PdPt5Sn2 (space group I4mm) by r2SCAN → net magnetic moment μ 0.00 μB per atom
ScRe₂BC (space group Cmcm) by r2SCAN → net magnetic moment μ 0.00 μB per atom
Nd₃CuAl₅ (space group Pmma) by r2SCAN (remark: 4f moments left out) → net magnetic moment μ 0.00 μB per atom
PrNiAs2 (space group P4/nmm) by r2SCAN (remark: 4f moments left out) → net magnetic moment μ 0.00 μB per atom
La2GdGaO6 (space group Cmc21) by r2SCAN → net magnetic moment μ 0.00 μB per atom
Mg₃(BO₃)₂ (space group R3̄c) by r2SCAN → net magnetic moment μ 0.00 μB per atom
La2MoO4(Te2O5)(TeO3) (space group Pnma) by r2SCAN+D4 → net magnetic moment μ 0.00 μB per atom
Ni₂SnTe₂ (space group P6₃/mmc) by r2SCAN → net magnetic moment μ 0.00 μB per atom
AgCuAl₂Te₄ (space group I4̄2m) by HSE06+D3 → net magnetic moment μ 0.00 μB per atom
TiN2 (space group I4/mcm) by PBE → net magnetic moment μ 0.00 μB per atom
Lu₂Te₃ (space group Fddd) by r2SCAN+rVV10 → net magnetic moment μ 0.00 μB per atom
EuNiC₂ (space group Amm2) by r2SCAN → net magnetic moment μ 1.75 μB per atom